Crystal, Symmetry, System, Method, Remark, Result
Ti2W2CoAl7, Imm2, -, SevenNet-l3i5 (machine-learned potential), without LO-TO splitting, highest optical phonon frequency at Γ 380 cm^-1
Mo3NbCN3, Amm2, -, PET-OMat-S (machine-learned potential), -, atomic volume 10 Å³/atom
MgTi3Ru4, R-3m, +2% biaxial strain in the (0001) plane, r2SCAN, -, calculated Eg 0.0 eV
RuPt2Ni2Ga5, P4mm, -, PET-OMat-S (machine-learned potential), without LO-TO splitting, highest optical phonon frequency at Γ 237 cm^-1
C8H4N2S2, P21/c, -, r2SCAN+D3(BJ), without LO-TO splitting, highest optical phonon frequency at Γ 3225 cm^-1
FeSbO4, I41md, -2.4% (001) biaxial strain, HSE06, -, strain component in the direction normal to (001) 1.813 %
Cu6AlSn, P-6m2, -, PBEsol, -, formation enthalpy -0.1 eV atom⁻¹
IrGe2, C2/m, -, MACE-MPA-0 (machine-learned potential), -, atomic volume 17 Å³/atom
CuAgBiO3, Pc, -, HSE12s+SOC, -, calculated minimum direct energy gap 0.474 eV; orientationally averaged effective hole mass (harmonic average) 1.150 m_0
Au2ClF3, C2, "C2 ordered phase, 38% dissimilar pairs", r2SCAN+D3(BJ), doubtful: it includes the strain energy of another functional's geometry, ΔE relative to the C2 ordered structure (50% unlike pairs) 2.157 meV/atom
α-O, -, -, HSE06+D3, -, smallest first-neighbour distance of oxygen 1.209 Å; longest O bond length in the first coordination shell 1.209 Å
C2H8ClNOSi, P-1, -, GW (G₀W₀@PBEsol), -, calculated Eg 7.9 eV